DFT results

When Fr2Li2Hg2TeSe3 [C2] is calculated with r2SCAN, the ΔH_f is -0.99 eV atom⁻¹. We ran rSCAN on Ta2WV2C5 [P3m1] (remark: doubtful: it includes the strain energy of another functional's geometry) and found that its ΔH_f is -0.22 eV atom⁻¹. When MoPtNi2 [I-4m2] is calculated with r2SCAN, the ΔH_f is -0.17 eV atom⁻¹. We ran MACE-MPA-0 (machine-learned potential) on Y2ZnIn [P4/mmm] and found that its ΔH_f is -0.45 eV atom⁻¹. When CaSe3 [Pc] is calculated with r2SCAN, the ΔH_f is -1.05 eV atom⁻¹. We ran AM05 on Ba2Sr2Cu [P4/mmm] and found that its ΔH_f is 0.16 eV atom⁻¹. When TiPt2Ni [I-4m2] is calculated with N12, the ΔH_f is -0.70 eV atom⁻¹. We ran PBEsol on NiGaGe [P4/nmm] and found that its ΔH_f is -0.28 eV atom⁻¹. We ran PBEsol on Mg2LaNbO6 [I4/m] and found that its ΔH_f is -2.47 eV atom⁻¹. We ran HSE06 on Ag2B2SeTe3 [C2] and found that its ΔH_f is 0.04 eV atom⁻¹. We ran BEEF-vdW on MgCdHgZnS4 [Pm] and found that its ΔH_f is -0.78 eV atom⁻¹. When Si5C3Ge2 [I-4m2] is calculated with optB88-vdW (remark: doubtful: it includes the strain energy of another functional's geometry), the ΔH_f is 0.22 eV atom⁻¹. We ran AM05 on Sc3TiAu4 [P4/mmm] (remark: doubtful: it includes the strain energy of another functional's geometry) and found that its ΔH_f is -0.66 eV atom⁻¹. We ran rVV10 on Sc3H2FBr3I3 [Cm] and found that its ΔH_f is -1.74 eV atom⁻¹. We ran LDA on CeAu2Mg [Fm-3m] (remark: doubtful: it includes the strain energy of another functional's geometry) and found that its ΔH_f is -0.59 eV atom⁻¹. When RbNaLi2Se2 [P4mm] is calculated with r²SCAN+D3(BJ), the ΔH_f is -1.36 eV atom⁻¹.